Computed values

| Formula | Method | Result |
|---|---|---|
| cubic MgS (100) grown on orthorhombic Ta3I7 (001) | r²SCAN+rVV10 with HSE06 band edges | valence-band edge of MgS above that of Ta3I7 -0.0552 eV; conduction-band edge of MgS above that of Ta3I7 2.54 eV |
| cubic CuBr (100) grown on monoclinic Al2O3 (100) | r²SCAN+rVV10 with HSE06 band edges | valence-band edge of CuBr above that of Al2O3 2.64 eV; conduction-band edge of CuBr above that of Al2O3 -1.81 eV |
| hexagonal MoTe2 (0001) grown on orthorhombic BaI2 (001) | r²SCAN+rVV10 with HSE06 band edges | valence-band edge of MoTe2 above that of BaI2 0.641 eV; conduction-band edge of MoTe2 above that of BaI2 -2.05 eV |
| cubic MnS (100) grown on orthorhombic GeAsSe (001) | r²SCAN+rVV10 with HSE06 band edges | valence-band edge of MnS above that of GeAsSe 1.08 eV; conduction-band edge of MnS above that of GeAsSe 1.62 eV |